DFT results

* Mg<sub>9</sub>LaSc<sub>2</sub> (space group C2/m), point defect V<sub>Mg</sub> (q = 0) (10-fold site), 36-atom cell, from the pure elements: r2SCAN+SOC (remark: doubtful: it includes the strain energy of another functional's geometry) defect formation enthalpy ΔH<sub>f</sub> 1.15 eV
* SrMg8Zn4 (space group C2/m), neutral Mg interstitial, 26-atom cell, from the pure elements: DFT-LDA (remark: doubtful: it includes the strain energy of another functional's geometry) defect formation enthalpy ΔH<sub>f</sub> 0.74 eV
* CaRu<sub>6</sub>P<sub>4</sub> (space group P-6m2), point defect V<sub>P</sub> (q = 0) (6-fold site), 33-atom cell, from the pure elements: DFT-LDA (remark: doubtful: it includes the strain energy of another functional's geometry) defect formation enthalpy ΔH<sub>f</sub> 5.11 eV
* AgCu<sub>2</sub>Al (space group P4mm), point defect Ag<sub>Cu</sub> (q = 0) (8-fold site), 32-atom cell, from the pure elements: PET-OMat-S (machine-learned potential) defect formation enthalpy ΔH<sub>f</sub> 0.47 eV